Crystal & System & Functional & Remark & Electronic energy of the intermediate adduct with respect to the isolated reactants [kJ/mol] \\
\hline
cleavage of the Si–O bond by H3PO4 in water for the Si(OH)2F-OSiH3 cluster model of SiO2 & plus 3 explicit H2O, etchant conc. 1 M, proceeding associatively & ωB97M-V/SMD//B3LYP-D4 & this method missed its lab check & -44.3 \\